* Nb₃Al₅ in Pmmm, No. 47, substitutional gallium impurity at the aluminum site (site 1 of 4), site fraction 1/20: PBEsol energy of substitution 0.08 eV
* InGa₃Se₃S in P3m1, No. 156: r2SCAN+D3(BJ) cell parameter a 3.770 Å, c-axis lattice parameter 16.18 Å